First-principles data

Calculations on the etch step (*O)SiF3 + H2O(g) → *OH + SiF3(OH)(g) (H2O breaking the last Si-O back bond; once the site has reacted with 2 HF) on amorphous SiO2 with 1.4 free OH per nm² (at the Si that starts bonded to F at 1.56, F at 1.57, F at 1.58 and O at 1.59 Å, whose 1.59 Å bond breaks, 1.45 nm² cell) with r²SCAN+rVV10 (remark: this method missed its lab check on barriers; a higher saddle may lie on the way; one patch of a glass that a learned potential made; one site of one small amorphous model; the surface is metastable, as it has a lower form) yield an Ea (from the adsorbed state) of 1.02 eV, a transition-state energy minus the sum of the isolated reactant energies of 0.39 eV and an Ea,rev (from adsorbed products) of 0.93 eV.